{"compound": "BaFeS2O8", "space_group": "#164", "system": "uniaxial strain ε = +0.75% along [0001]", "method": "r2SCAN0", "largest spin moment on one atom [μB]": 3.679}
{"compound": "ScVO3", "space_group": "Pnma", "method": "r2SCAN+D3(BJ)-ATM", "largest spin moment on one atom [μB]": 1.592}
{"compound": "YCr2AlO6", "space_group": "#146", "method": "WC", "largest spin moment on one atom [μB]": 2.727}
{"compound": "CsRbMgCrH6", "space_group": "#156", "system": "(10-10)-layered antiferromagnetic order", "method": "TASK", "largest spin moment on one atom [μB]": 2.130}
{"compound": "NiGeO3", "space_group": "#63", "method": "HSE06", "largest spin moment on one atom [μB]": 1.734}
{"compound": "BaCr2O5", "space_group": "#59", "system": "uniaxial strain ε = +1.5% along [001]", "method": "HSE06", "remark": "doubtful: the result may have an error that comes from the set-up or the analysis", "largest spin moment on one atom [μB]": 1.636}
{"compound": "Mn3Co4Pt", "space_group": "#115", "system": "[100]–[001] shear strain: +1.5%", "method": "PBEsol", "remark": "doubtful: a reported test of magnetic order or of stability may not show what is said of it", "largest spin moment on one atom [μB]": 2.861}
{"compound": "alpha-oxygen (O)", "system": "initial space group C2/c", "method": "rVV10+SOC", "largest spin moment on one atom [μB]": 0.809, "largest orbital moment on one atom, in size [μB]": 0.000, "energy relative to the C2/m structure [meV/atom]": -0.08}
{"compound": "CaCrF6", "space_group": "#148", "method": "HSE06", "remark": "doubtful: it relaxed to a cell whose proportions differ from the given one's by over 8%", "largest spin moment on one atom [μB]": 1.730}
{"compound": "UNCl", "space_group": "#129", "method": "HISS", "largest spin moment on one atom [μB]": 1.593}
{"compound": "PbMnWO6", "space_group": "#149", "system": "UUDD spin arrangement", "method": "PBEsol", "largest spin moment on one atom [μB]": 2.678, "energy relative to the parallel start [meV per Mn atom]": -4.812}
{"compound": "Ca3Fe2PbO9", "space_group": "#164", "method": "HSE06", "largest spin moment on one atom [μB]": 3.250}
{"compound": "RbH3Cu2S2O10", "space_group": "C2/m", "method": "B3PW91", "remark": "not the ground state", "largest spin moment on one atom [μB]": 0.754}
{"compound": "CrAl", "space_group": "#227", "method": "rMS-RPBEl", "largest spin moment on one atom [μB]": 2.666}
{"compound": "Mn23B2C4", "space_group": "Imm2", "method": "PBE", "largest spin moment on one atom [μB]": 2.250}
{"compound": "MgMn2Hg2Te5", "space_group": "#8", "system": "ferromagnetic", "method": "BEEF-vdW", "largest spin moment on one atom [μB]": 4.290}